Simulation summary

compound  system  functional  remark  C_Q (e²qQ/h) of ¹¹⁵In [MHz]
amorphous InGaZnO4 with a low mass density of 4.75 g cm⁻³  In atom (bonded to 5 O at 2.06 to 2.20 Å), defect-free, quenched sample 5  LAK on r2SCAN geometries  such values missed their lab check, which had only other elements; a learned potential made the glass; the sign means little, as η is near 1  178